crystal, symmetry, system, theory, remark, highest-frequency Γ mode without LO–TO splitting [cm-1]
SrGaBS₄, "P4/nbm, #125", -, MACE-MPA-0 (machine-learned potential), without LO-TO splitting, 595
CaNi₂Zn₂, "I4/mmm, #139", -, PBEsol, without LO-TO splitting, 262
tetragonal YOF, P4/nmm, +1.5% shear strain between [110] and [001], r2SCAN, without LO-TO splitting, 548
KScSSe, "P3m1, #156", -, r2SCAN, without LO-TO splitting, 319